Simulation summary

At the rVV10 level, α-krypton(II) fluoride (under 8 GPa pressure) shows a lowest zone-centre optic mode frequency (negative when imaginary) of 223.4 cm-1.
At the PET-OMAD-S+D3(BJ) (machine-learned potential) level, YAgSe2 (space group P-3m1) shows a lowest zone-centre optic mode frequency (negative when imaginary) of 66.32 cm-1.